DFT results

[r2SCAN+rVV10] C10H21ClCuN3Si (space group P-1): average net Bader charge per N atom = -1.37 e, average net Bader charge per H atom = 0.03 e, average net Bader charge per Cu atom = 0.55 e, average net Bader charge per Si atom = 2.99 e, average net Bader charge per C atom = 0.06 e, average net Bader charge per Cl atom = -0.66 e